Calculated properties

| compound | symmetry | system | method | remark | result |
|---|---|---|---|---|---|
| GaN (gallium(III) nitride) | - | defect pair of a F atom occupying a N lattice site and interstitial H, net spin 0 μB at charge +3 and 1 μB at charge +2 | HSE06 + one-dimensional multiphonon theory | one charge is never the lowest (negative U); the pair isn't bound at some charges; one vibration describes it poorly; the repulsion is overstated; such values missed their lab check badly, and real capture can be far faster | direct multiphonon-emission cross section for valence-band hole capture at 300 K, q = +2 1.1e-24 cm²; direct multiphonon-emission cross section for valence-band hole capture at 450 K, q = +2 4.6e-23 cm²; hole capture coefficient C$_p$ at 300 K by direct multiphonon capture, initial charge state +2 1.1e-17 cm³/s |
| m-hafnia | - | defect pair of a vacant O site and interstitial H, on the O site with 4 Hf neighbours at a mean 2.20 Å, net spin 1 μB at charge 0 and 0 μB at charge -1, in a metastable form at charge 0 | HSE06 + one-dimensional multiphonon theory | one charge is never the lowest (negative U); one vibration describes it poorly; other routes probably dominate; such values missed their lab check badly, and real capture can be far faster | σ$_n$ (direct multiphonon, 300 K, q = 0) 4e-18 cm²; σ$_n$ (direct multiphonon, 150 K, q = 0) 4.2e-18 cm²; σ$_n$ (direct multiphonon, 450 K, q = 0) 4.6e-18 cm²; electron capture coefficient C$_n$ at 300 K by direct multiphonon capture, initial charge state 0 3.7e-11 cm³/s; activation energy of the electron capture cross-section near 300 K, charge state 0 0.01 eV |
| α-Al2O3 | R-3c | Hf on Al's site next to interstitial H, net spin 0 μB at charge +2 and 1 μB at charge +1, in a metastable form at charge +2 | r²SCAN + one-dimensional multiphonon theory with HSE06 coupling | one charge is never the lowest (negative U); the pair isn't bound at some charges; one vibration describes it poorly; depends on where the coupling is taken; such values missed their lab check badly, and real capture can be far faster | direct multiphonon-emission cross section for valence-band hole capture at 300 K, q = +1 7.9e-18 cm² |
| beta-silicon nitride | - | defect pair of an O atom occupying a N lattice site and interstitial H, on the N site with 3 Si neighbours at a mean 1.74 Å, net spin 1 μB at charge -1 and 0 μB at charge -2, in a metastable form at charge -1 | DD-r²SCAN + one-dimensional multiphonon theory with HSE06 coupling | one charge is never the lowest (negative U); it has rearranged away from the named sites; the pair isn't bound at some charges; one vibration describes it poorly; such values missed their lab check badly, and real capture can be far faster | σ$_n$ (direct multiphonon, 300 K, q = -1) 7.1e-17 cm² |